Computed values

Q: What does r²SCAN give for MgGa2SnN4 (magnesium gallium tin nitride) (#82)?
A: The G-modulus is 85 GPa and the Young's modulus is 218 GPa.

Task: estimate the r²SCAN result for Th4CSe3 (#65).
Answer: G-modulus 47 GPa and Young's modulus 121 GPa

Q: What does r²SCAN give for Ti3WMo2B4 (titanium tungsten molybdenum boride) (#38)?
A: The G-modulus is 198 GPa and the Young's modulus is 473 GPa.

Q: What does r²SCAN give for CePdPtGe2 (cerium palladium platinum germanide) (#129)?
A: The G-modulus is 43 GPa and the Young's modulus is 117 GPa.